Calculated properties

[DFT (PBEsol)] CdHgS2 (Cm): energy relative to the Pna21 order = -0.528 meV/atom
[r2SCAN meta-GGA] BeN2Si (P3m1): energy relative to the Pna21 order = 177.6 meV/atom